Calculated properties

Q: What does rVV10 give for Tl<sub>2</sub>O<sub>2</sub>ClI in Pmm2, No. 25 (+2.4% biaxial strain in the (001) plane)?
A: The V/N is 24.7 A^3/atom.